crystal, symmetry, functional, shear modulus [GPa], E-modulus [GPa], ν, ρ_calc [g/cm^3], bulk modulus under hydrostatic loading [GPa], universal anisotropic index
Co4ZnGa3, #166, r²SCAN, 95.9, 240, 0.25, 9.15, 163, 0.75